{"formula": "β-Si3N4(10-10) with 4.5 NH2 and 4.5 NH per nm²", "case": "surface N atom (bonded to 2 H and Si, and to Hf of the adsorbate; donating an H bond to Cl, donating an H bond to N; level with the adsorbate-free surface's top heavy atom; one of 2 alike) beside intact adsorbed HfCl4, coverage 0.76 per nm²", "xc": "r²SCAN on r²SCAN+rVV10 geometries", "Bader charge of N (ground state) [e]": -1.68, "Bader charge of N (with the core hole, counting its charge) [e]": -1.50}